First-principles data

According to r2SCAN+rVV10, initially clean GaAs(110) after adsorption of 1.5 H atoms per nm² (A = 1.35 nm² per surface cell) (remark: from a provisional projection) has a mean ICOHP of the intact Ga–As back bonds before modification, for surface Ga bonded to 1 H of the added atoms of -5.45 eV and a ⟨ICOHP⟩ of intact Ga–As backbonds, after modification, surface Ga with 1 added H of -4.67 eV.